When the 121Sb Mössbauer spectrum of Ni6GeSb (Pmm2, No. 25) is calculated with DFT-r2SCAN, the Sb isomer shift relative to InSb is 3.82 mm/s, the e²qQ for Sb is -0.52 mm/s, the EFG tensor eigenvalue V_zz for Sb is 1.18 ×10²¹ V/m² and the asymmetry parameter of the electric field gradient at Sb is 0.65.
When the 121Sb Mössbauer spectrum of BaSb2Te4 (Fdd2, No. 43) is calculated with r²SCAN+rVV10, the Sb isomer shift relative to InSb is -5.63 mm/s, the e²qQ for Sb is 4.97 mm/s, the EFG tensor eigenvalue V_zz for Sb is -11.3 ×10²¹ V/m² and the asymmetry parameter of the electric field gradient at Sb is 0.50.
We ran DFT-r2SCAN on the 121Sb Mössbauer spectrum of Sc4SiSb (C2/c, No. 15) and found that its Sb isomer shift relative to InSb is 1.80 mm/s, its e²qQ for Sb is -3.50 mm/s, its EFG tensor eigenvalue V_zz for Sb is 7.97 ×10²¹ V/m² and its asymmetry parameter of the electric field gradient at Sb is 0.76.
We ran r²SCAN+rVV10 on the 121Sb Mössbauer spectrum of ZnCa2SbP (P21/m, No. 11) and found that its Sb isomer shift relative to InSb is 1.20 mm/s, its e²qQ for Sb is 1.79 mm/s, its EFG tensor eigenvalue V_zz for Sb is -4.07 ×10²¹ V/m² and its asymmetry parameter of the electric field gradient at Sb is 0.80.
We ran r²SCAN+rVV10 on the 121Sb Mössbauer spectrum of Sb3SeI7 (P3m1, No. 156) and found that its Sb isomer shift relative to InSb is -8.21 mm/s, its e²qQ for Sb is 2.46 mm/s, its EFG tensor eigenvalue V_zz for Sb is -5.61 ×10²¹ V/m² and its asymmetry parameter of the electric field gradient at Sb is 0.11.
When the 121Sb Mössbauer spectrum of nickel antimony sulfide (Pmn21, No. 31) is calculated with DFT-r2SCAN, the Sb isomer shift relative to InSb is -2.26 mm/s, the e²qQ for Sb is -12.70 mm/s, the EFG tensor eigenvalue V_zz for Sb is 29.0 ×10²¹ V/m² and the asymmetry parameter of the electric field gradient at Sb is 0.19.
When the 121Sb Mössbauer spectrum of MnVSb (F-43m, No. 216) is calculated with DFT-r2SCAN, the Sb isomer shift relative to InSb is 2.48 mm/s and the e²qQ for Sb is 0.00 mm/s.
We ran r²SCAN+rVV10 on the 121Sb Mössbauer spectrum of MnTl3Sb2Se6 (C2/m, No. 12) and found that its Sb isomer shift relative to InSb is -7.07 mm/s, its e²qQ for Sb is -0.08 mm/s, its EFG tensor eigenvalue V_zz for Sb is 0.183 ×10²¹ V/m² and its asymmetry parameter of the electric field gradient at Sb is 0.36.
We ran DFT-r2SCAN on the 121Sb Mössbauer spectrum of La5Au2Sb (I4/mcm) and found that its Sb isomer shift relative to InSb is 1.40 mm/s, its e²qQ for Sb is 2.52 mm/s, its EFG tensor eigenvalue V_zz for Sb is -5.75 ×10²¹ V/m² and its asymmetry parameter of the electric field gradient at Sb is 0.00.
We ran r²SCAN+rVV10 on the 121Sb Mössbauer spectrum of Ag3SbI2Cl6 (C2/m, No. 12) and found that its Sb isomer shift relative to InSb is 2.19 mm/s, its e²qQ for Sb is -0.48 mm/s, its EFG tensor eigenvalue V_zz for Sb is 1.08 ×10²¹ V/m² and its asymmetry parameter of the electric field gradient at Sb is 0.46.
When the 121Sb Mössbauer spectrum of GaLa4Sb (C2/c, No. 15) is calculated with DFT-r2SCAN, the Sb isomer shift relative to InSb is 1.32 mm/s, the e²qQ for Sb is -2.90 mm/s, the EFG tensor eigenvalue V_zz for Sb is 6.62 ×10²¹ V/m² and the asymmetry parameter of the electric field gradient at Sb is 0.02.
We ran r²SCAN+rVV10 on the 121Sb Mössbauer spectrum of Bi2AgSbS5 (Cmc21, No. 36) and found that its Sb isomer shift relative to InSb is -6.01 mm/s, its e²qQ for Sb is 6.74 mm/s, its EFG tensor eigenvalue V_zz for Sb is -15.4 ×10²¹ V/m² and its asymmetry parameter of the electric field gradient at Sb is 0.16.